First-principles data

crystal  symmetry  case  theory  remark  result  measured
ZrTa2C3  P-3m1  -  DFT-r2SCAN  -  lattice constant a 3.213 Å; lattice constant c 15.74 Å  -
cubic CaCd<sub>3</sub>(111)  Pm-3m  5.3 Å film  revPBE  doubtful  density of states within about 0.2 eV of the Fermi level 0.637 states/eV per atom  -
β-tin Si  I41/amd  (001) surface, 5.3 Å film  BLYP  -  work function 3.6 eV  Si (Fd-3m): work function = 4.85 eV (single crystal, (001) face, 2x1 reconstructed clean surface)
tetragonal Cu<sub>2</sub>WS<sub>4</sub>  P-42m  nanosheet, 1 layer  PET-OMAD-S+D3(BJ) (machine-learned potential)  -  cleavage energy 0.6 J/m2  -
PdPt3  Pm-3m  (111) surface, 6.9 Å film  PET-OMat-S (machine-learned potential)  -  surface energy 1.5 J/m2  -
Rh2O3(II)-type In<sub>2</sub>O<sub>3</sub>  -  neutral lithium interstitial defect, 40-atom cell, O-rich  DFT-PBEsol  -  formation energy 0.0 eV  -
rhombohedral K<sub>4</sub>PCl  R-3m  phosphorus-site sulfur, 1 in 4  DFT-r2SCAN  -  substitution energy -2.2 eV  -
lautite (CuAsS)  Pnma  Ni substituting for Cu, 1 in 8  MACE-MPA-0 (machine-learned potential)  -  substitution energy 0.1 eV  -
monoclinic Ga<sub>4</sub>PAs<sub>2</sub>Sb(010)  Cm  10.3 Å film  PET-OMat-S (machine-learned potential)  -  surface energy 0.5 J/m2  -
3R-MoS<sub>2</sub>  R3m  nanosheet, 1 layer  rSCAN  -  electron effective mass 0.47 m_e  -
rhombohedral CsCaH<sub>3</sub>  R-3m  calcium-site lutetium, under -1% of biaxial strain in the (111) plane (on the ordered crystal's own axes), 1 in 7  DFT-r2SCAN  -  substitution energy 1.1 eV  -
IrRh5  -  (100) film, about 13 Å thick ({111} on the underlying cubic axes), with Cu for the outermost Rh  DFT (LDA)  doubtful  density of states within about 0.2 eV of the Fermi level 1.224 states/eV per atom  -